DFT results

compound & space group & method & result \\
\hline
NaInAs2 & P-421m & HSE06 & computed least direct gap 1.43 eV \\
Mg4GeSe5 & I4/m & HSE06 & computed least direct gap 1.78 eV; computed band gap with spin-orbit coupling 1.54 eV \\